With DFT (PBEsol), we obtain for gallium at the Σ5 (310)[001] symmetric tilt grain boundary in fcc copper (one segregated atom for every 0.81 nm² of boundary) (remark: the same calculation in r2SCAN missed its lab check) a segregation energy at the preferred site with respect to the substitutional position in bulk Cu (negative = exothermic) of -0.21 eV.

With r2SCAN meta-GGA, we obtain for Mn at the Cu/TaN coincidence phase boundary, (111) plane of Cu against the N-terminated (0001) plane of WC-type TaN (solute at an Cu site, 2.9 Å from the interface plane, 0.66 nm² of interface per solute atom, matching 4:3 surface unit cells, rotated 30°, TaN at -0.6% and -0.6% strain) (remark: not checked against measurements; an idealized interface, with no sites tried inside the TaN) a solute binding energy relative to a substitutional site in bulk Cu, negative if bound of 0.00 eV.